Simulation summary

Formula; Space group; Case; Theory; Computed band gap Eg [eV]
Ca2MnI6; P-31m; at 2 GPa; CAM-B3LYP; 6.5
tetragonal CoCu4Pt5; P4/mmm; -; PBEsol; 0.0